DFT results

According to r²SCAN+rVV10, initially bare AlN(10-10), after adsorbing 4.3 HF per nm² (0.93 nm² cell) has a mean Bader charge before the modification (surface N bonded to 1 H of the added atoms) of -2.42 e, a mean Bader charge after the modification (surface N bonded to 1 H of the added atoms) of -2.08 e, a mean length of the intact back bonds to Al before the modification (surface N bonded to 1 H of the added atoms) of 1.804 Å and a mean length of the intact back bonds to Al after the modification (surface N bonded to 1 H of the added atoms) of 1.886 Å.

According to scalar-relativistic PBE0, a neutral Sr atom interacting with a neutral Tl atom in vacuum (lowest electronic state found, head-on collision, vs. center-of-mass energy) (remark: not checked against measurements) has a distance of closest approach (at 300 eV) of 0.980 Å, a distance of closest approach (at 1000 eV) of 0.729 Å and a distance of closest approach (at 3000 eV) of 0.529 Å.

According to HSE06, selenium on the oxygen site (Se_O) in sapphire (Al2O3) (spin-polarized, total moment 1 μB at charge state +5 and 0 μB at charge state +4) (remark: it has rearranged away from the named sites; an unsure charge correction; such energies were too low in their lab check) has a vertical emission energy if radiative (electron capture at charge +5) of 5.73 eV and a vertical photoionization energy (hole release from charge +5) of 2.39 eV.

At the RPBE level, cubic Al in Fm-3m ((100) biaxial tension, equal in-plane strains, zero out-of-plane normal stress) shows a mean in-plane true stress (at 9.4% biaxial strain) of 5.93 GPa and a mean in-plane true stress (at 10% biaxial strain) of 5.62 GPa.

According to r²SCAN on r²SCAN+rVV10 geometries, a C atom (in C5H7O2; bonded to H and 2 C) of reacted acetylacetone (enol) (split into C5H7O2 (on Hf) and H (on N)) on aminated monoclinic HfO2(001), with 3.8 bridging NH2 and 3.8 bridging OH per nm² (coverage 0.95 per nm²) (remark: the surface is metastable, as it has a lower form; other products may be lower) has a Bader charge of C (ground state) of 0.06 e, a Bader charge of C (with the core hole, counting its charge) of -1.22 e and an adsorbate's gain of Bader electrons with the core hole (which overstates the charge transfer) of 0.18.

At the r²SCAN with spin–orbit coupling level, orthorhombic Ca4Ni4Ge3 (calcium nickel germanide) in Cmcm (r2SCAN-relaxed structure, a < b < c) shows a product ρλ of resistivity and mean free path (constant mean free path, along a) of 11.1 ×10⁻¹⁶ Ω m², a product ρλ of resistivity and mean free path (constant mean free path, along b) of 185 ×10⁻¹⁶ Ω m², a product ρλ of resistivity and mean free path (constant mean free path, along c) of 23.2 ×10⁻¹⁶ Ω m² and a product ρλ of resistivity and mean free path (constant mean free path, from the conductivity's mean over directions) of 21.7 ×10⁻¹⁶ Ω m².

According to HSE06 on r²SCAN geometries, an O atom (bonded to 1 In and 3 Zn; 2.52 Å from the defect) at an O vacancy (charge 0; the missing O was bonded to 2 In and 2 Zn; nearest metals Zn at 1.7 Å, In at 1.8 Å, In at 2.5 Å, Zn at 2.6 Å and Zn at 3.5 Å) in In-Ga-Zn oxide (amorphous, 1:1:2 metal atomic ratio) (remark: such values missed their lab check; a learned potential made the glass) has a quadrupole coupling C_Q of ¹⁷O of 2.35 MHz.

At the r²SCAN level, a Si dangling bond (backed by three Si) with added F near the interface of SiO2 on Si(001) (model 3) (at a depth of 0.9 Å in the Si from interface 2) (remark: one site in one model; the site was built around H, so may be tight; a lower structure may be missing; not checked against measurements) shows a passivation reaction energy (negative if exothermic) exchanging atoms with F2 molecules (Fermi level at mid-gap of Si) of -4.80 eV and a passivation reaction energy (negative if exothermic) from HF, releasing 1/2 H2 (Fermi level at mid-gap of Si) of -1.98 eV.

According to PBEsol + Boltzmann transport with a constant mean free path, rock-salt HfC in Fm-3m (r2SCAN structure) (remark: the same calculation in r2SCAN missed its lab check; the mean Hall coefficient's sign depends on the scattering that is assumed) has an ordinary weak-field Hall coefficient at 295 K (negative if electron-like) of -5.35 ×10⁻¹⁰ m³/C.

According to HSE06+D3(BJ)//r²SCAN+rVV10, monolayer MoSe2 with an adsorbed Ru_6 cluster (minimum-energy configuration found, non-reacted with the surface) (remark: the same calculation in r2SCAN+rVV10 missed its lab check; rests on an intact structure that is metastable against reacting with the surface; its magnetic state differs between methods) has an energy to split into adsorbed clusters of 4 and 2 atoms of 3.27 eV.

According to CCSD(T)//ωB97X-D3(BJ), the dissociation of gaseous SiF(NH2) into SiF and NH2 (remark: not checked against measurements) has a bond dissociation energy at 0 K of 4.63 eV.

At the HSE06 level, Sn on In's site with added H near the interface of amorphous Al2O3 on bixbyite In2O3(001) (0.9 Å into the bixbyite In2O3 from interface 1) (remark: one site in one model; not checked against measurements) shows a passivation reaction energy (negative if exothermic) exchanging atoms with H2 molecules (Fermi level at mid-gap of bixbyite In2O3) of -1.56 eV.

At the r²SCAN level, an O vacancy holding one H in amorphous In-Ga oxide (In:Ga = 1:2) (charge -1, with H bonded to Ga at 1.58 Å, In at 2.36 Å, and 2.75 Å from the nearest O) (remark: a learned potential made the glass; this method's wavenumbers just missed their lab check) shows a highest harmonic wavenumber of H of 1839 cm-1 and a Bader charge of H of -0.45 e.

According to r²SCAN, N-substituted Si3Ge (P-4m2, 4.17% of the Si sublattice, dopant concentration 1.5×10²¹ cm⁻³) (ordered alloy, periodic array of neutral dopants, site beside 4 Si, at the undoped r2SCAN lattice, site symmetry m, no spin-orbit coupling) (remark: not checked against measurements; another form is close in energy, and other methods may prefer it; one dopant per cell can't show mixed charge states) has a number of free carriers per dopant in the host's bands of 0.00.

According to r²SCAN, phosphorus on the nitrogen site (P_N) in β-Si3N4 in P63/m (charge +2, C3 symmetry, atom: the defect's P, with 1 N and 3 Si as neighbours) has a single-atom (Einstein) wavenumber (stiffest axis, with all other atoms held) of 508 cm-1, a single-atom (Einstein) wavenumber (middle axis, with all other atoms held) of 507 cm-1 and a single-atom (Einstein) wavenumber (softest axis, with all other atoms held) of 388 cm-1.

According to r²SCAN, an O atom (bonded to 3 In; 3.02 Å from the defect) at an O vacancy (charge +2; the missing O was bonded to 2 In and 2 Zn; nearest metals Zn at 2.3 Å, In at 2.6 Å, Zn at 2.8 Å, In at 2.8 Å and Ga at 3.1 Å) in In-Ga-Zn oxide (amorphous, 5:1:3 metal atomic ratio) (remark: not checked against measurements; a learned potential made the glass; includes a lasting rearrangement of the glass; without the cell's charged background, about 0.2 eV higher per unit of positive charge; with the core hole its sign may differ) has an initial-state O 1s binding-energy shift (relative to its element's mean in the defect-free film) of -0.01 eV and an initial-state O 1s binding-energy shift (relative to the same atom without the defect) of 0.41 eV.

At the r²SCAN-D4/SMD//B3LYP-D4 with 12 explicit outer waters level, the aqueous equilibrium [WO3(OH)]⁻ + C4H6O6 ⇌ [WO2(C4H4O6)(OH)]⁻ + H2O (ligand, in any protonation state: L-tartrate) (remark: not checked against measurements, and ωB97M-V/SMD's mean absolute error on binding constants is 1.8 log units) shows a log10 of the equilibrium constant at 25 °C of 7.5.

At the LAK on r²SCAN geometries level, an O atom (bonded to 1 Ga and 3 Zn; 3.13 Å from the defect) at interstitial H (charge -1; as a hydroxyl; nearest metals Zn at 2.5 Å, Zn at 2.5 Å, Zn at 2.6 Å, Zn at 2.6 Å and Zn at 3.1 Å) in amorphous gallium zinc oxide with an atomic Ga:Zn ratio of 1:5 (remark: such values missed their lab check; a learned potential made the glass; metals trap two of the electrons, and in HSE06 such forms are almost never as stable as charge +1; includes a lasting rearrangement of the glass) shows a quadrupole coupling C_Q of ¹⁷O of -2.52 MHz.

At the r²SCAN+rVV10 level, a free-standing (100) slab of antipolar orthorhombic (Pbca) ZrO2 with 6 cation layers (planes indexed in a 10.1 × 5.3 × 5.1 Å lattice, strained by -3% along both in-plane axes, bare surfaces) (remark: not checked against measurements) shows a mean bond length of O bound to 2 cations (at the surface) of 2.02 Å, a mean Bader charge of O bound to 2 cations (at the surface) of -1.27 e, a mean bond length of O bound to 3 cations (at the surface) of 2.09 Å, a mean Bader charge of O bound to 3 cations (at the surface) of -1.32 e, a mean bond length of O bound to 4 cations (at the surface) of 2.20 Å and a mean Bader charge of O bound to 4 cations (at the surface) of -1.34 e.

According to scalar-relativistic r²SCAN, a neutral Zn atom interacting with a neutral Au atom in vacuum (lowest electronic state found, unrestricted calculation) has a net number of unpaired spins (0.35 Å apart) of 3, a net number of unpaired spins (0.4 Å apart) of 3, a net number of unpaired spins (0.45 Å apart) of 3, a net number of unpaired spins (0.5 Å apart) of 1, a net number of unpaired spins (0.6 Å apart) of 1 and a net number of unpaired spins (0.7 Å apart) of 1.

According to r²SCAN, the P-4m2 phase of Si3Ge with boron substituted for 2.08% of its silicon atoms (7.5×10²⁰ dopants per cm³) (ordered alloy, periodic array of neutral dopants, site beside 4 Si, at the undoped r2SCAN lattice, site symmetry -42m, no spin-orbit coupling) (remark: not checked against measurements; another form is close in energy, and other methods may prefer it) has a shift of the valence band edge on doping (aligned at the host's cores) of 0.078 eV, a spectral weight kept by the valence band edge of 99 %, a share of the valence band edge on B of 1.9 %, a shift of the conduction band edge on doping (aligned at the host's cores) of 0.030 eV, a spectral weight kept by the conduction band edge of 99 % and a share of the conduction band edge on B of 0.0 %.

According to r²SCAN+rVV10, the reaction BCl2* → BCl* + Cl* (decomposition of an adsorbed fragment; the group's Cl moves to a surface Si atom that is two bonds from its site, and its B atom bonds to a surface Ge atom that is two bonds from its site) at the two atoms of one dimer (Si-BCl2 and Si-Cl) on otherwise clean 2×1 surface of fully strained Si0.5Ge0.5(001) on Si, in-plane strain −2.0% (surface cell area 2.36 nm²) (remark: this method missed its lab check on barriers; a state with two lone dangling bonds may have a lower, spin-polarized form; one random arrangement of the alloy) has an activation barrier (from the start of the path) of 0.68 eV and a reverse barrier of 0.63 eV.

According to a collision-limit estimate on r²SCAN-D4//PBE0-D3(BJ), the gas-phase reaction Zr(NH2)4 → Zr(NH2)3 + NH2 (remark: not checked against measurements) has a log10 of an upper bound on the high-pressure rate constant in s⁻¹ (200 °C) of -25.5, a log10 of an upper bound on the high-pressure rate constant in s⁻¹ (300 °C) of -18.0 and a log10 of an upper bound on the high-pressure rate constant in s⁻¹ (400 °C) of -12.7.

At the binary-encounter-Bethe (BEB) theory on Hartree-Fock orbitals with an ωB97M-V threshold level, gaseous Si(OH) (name: hydroxosilicon) (remark: not checked against measurements) shows an electron-impact ionization rate coefficient (Maxwellian electrons, kT = 2 eV) of 8.5e-16 m³/s, an electron-impact ionization rate coefficient (Maxwellian electrons, kT = 3 eV) of 3.8e-15 m³/s, an electron-impact ionization rate coefficient (Maxwellian electrons, kT = 5 eV) of 1.5e-14 m³/s and an electron-impact ionization rate coefficient (Maxwellian electrons, kT = 10 eV) of 5.4e-14 m³/s.

According to r²SCAN-D4//ωB97X-D3(BJ), the gas-phase dissociation PtS → Pt + S (remark: not checked against measurements; includes a large, rough spin-orbit shift; a ground state's spin is unsure) has a bond dissociation energy at 0 K of 4.50 eV.

According to LAK on r²SCAN geometries, a Zn atom (bonded to 4 O; 2.43 Å from the defect) at interstitial H (charge -1; as a hydroxyl; nearest metals Ga at 2.2 Å, Zn at 2.4 Å, In at 2.7 Å, Ga at 2.8 Å and Zn at 2.9 Å) in low-density non-crystalline InGaZnO4 (mass density 5.53 g/cm³) (remark: such values missed their lab check; a learned potential made the glass; metals trap two of the electrons, and in HSE06 such forms are almost never as stable as charge +1; includes a lasting rearrangement of the glass) has a quadrupole coupling C_Q of ⁶⁷Zn of 36.7 MHz.

According to RPBE//rev-vdW-DF2, the reaction Ti(CH3CH(CH3)O)4(NH)* → Ti(CH3CH(CH3)O)3(NH)* + CH3CH(CH3)O* on N/Ti-terminated TiN(100) (remark: this method puts whole depositions too far uphill) has a reaction energy (each species adsorbed separately) of -0.20 eV.

At the PBEsol ΔSCF on r²SCAN+rVV10 geometries level, a C atom (bonded to 2 H and 2 C; one of 2 alike) of intact adsorbed BuOH on pristine Cu(111) (at a coverage of 1.14/nm²) (remark: its lab check passed, but had no case like this; the hole is probably overscreened in this small cell) shows a core-level C 1s binding energy (from the Fermi level, calibrated to one measured line) of 284.74 eV.

At the r²SCAN level, a substitutional titanium atom (Ti_Ge) in Ge (total spin moment of 1 μB in the -1 charge state and 2 μB in the -2 charge state, with a metastable structure in the -1 charge state) (remark: it has rearranged away from the named sites; a lower state was found; one charge would lose its carrier to a band; the carrier changes its orbital on the way; this level is far from its measurements; from an extrapolated curve; such barriers missed their lab check, and real ones can be far lower) shows a classical capture barrier from the configuration-coordinate curves (electron capture at charge -1) of 0.38 eV.

At the harmonic transition-state theory on RPBE//rev-vdW-DF2 level, the reaction NbI* + H* → Nb* + HI* on Si-terminated NbSi2(10-12) shows a log10 of the forward rate constant in s⁻¹ (200 °C, per site at unit coverages) of -12.9, a log10 of the forward rate constant in s⁻¹ (300 °C, per site at unit coverages) of -8.1 and a log10 of the forward rate constant in s⁻¹ (400 °C, per site at unit coverages) of -4.8.

According to r²SCAN, an In atom (bonded to 5 O; 3.26 Å from the defect) at interstitial H (charge +1; as a hydroxyl; nearest metals Zn at 2.5 Å, Zn at 2.6 Å, In at 2.8 Å, Zn at 2.9 Å and Zn at 3.0 Å) in amorphous In-Ga-Zn oxide (In:Ga:Zn = 2:1:2) (remark: not checked against measurements; a learned potential made the glass; without the cell's charged background, about 0.2 eV higher per unit of positive charge; with the core hole its sign may differ) has an initial-state In 1s binding-energy shift (relative to its element's mean in the defect-free film) of -0.25 eV and an initial-state In 1s binding-energy shift (relative to the same atom without the defect) of 0.01 eV.

According to RPBE, the fcc Ir(111) / 15.6 O atoms per nm² / fcc Ir(111) junction (listed from the bottom up, close-packed rows parallel, the two leads twinned) (remark: the same calculation in r2SCAN missed its lab check; an idealized interface; the parted faces rebuild; a lower structure may exist) has a work of separation (at the weakest cut) of 0.98 J/m².